Computed values

formula & symmetry & functional & remark & energy of mixing ΔE_mix (reference states: TeSe2 and NbSe2, both in space group C2/m) [meV per atom] \\
\hline
monoclinic NbTe3Se8 & C2/m, #12 & DFT (LDA) & doubtful: it includes the strain energy of another functional's geometry & 32.29 \\